Calculated properties

| Formula | System | Theory | Remark | Stable charge state q at E$_F$ = E$_V$ (amorphous In$_2$O$_3$) [e] | q at E$_F$ = E$_{CBM}$ of amorphous In$_2$O$_3$ [e] |
|---|---|---|---|---|---|
| N-on-O substitutional defect near the amorphous HfO$_2$/amorphous In$_2$O$_3$ heterointerface | in the amorphous In$_2$O$_3$, 5.5 Å away from interface 1 | DFT-HSE06 | one site in one model; shallow levels aren't counted; includes a wider rearrangement of the stack; a lower state of another sort isn't counted | 7 | 5 |